Simulation summary

r2SCAN predicts that an O vacancy with 2 N in place of 2 O beside it near the interface of amorphous La2O3 on amorphous SiO2 (0.5 Å into the a-La2O3 from interface 1) (remark: one site in one model; shallow levels aren't counted) has an energetically favored charge state with the Fermi level at the top of the valence band of amorphous La2O3 of 2 e and a most stable charge state when EF lies at the CBM of a-La2O3 of -2 e.